Calculated properties

| compound | system | method | remark | piezoelectric modulus d33 [pm/V] | piezoelectric modulus d31 [pm/V] | piezoelectric modulus d15 [pm/V] | effective thin-film piezoelectric constant d33,f, clamped in plane, along c [pm/V] |
|---|---|---|---|---|---|---|---|
| Si,C-codoped wurtzite AlN with 4.17% of the cation sites occupied by Si and 4.17% of the anion sites by C | stress-free, one quasi-random Al46Si2C2N46 cell, single domain | LDA | the same calculation in r2SCAN+rVV10 missed its lab check | 5.9 | -2.4 | -3.0 | 4.47 |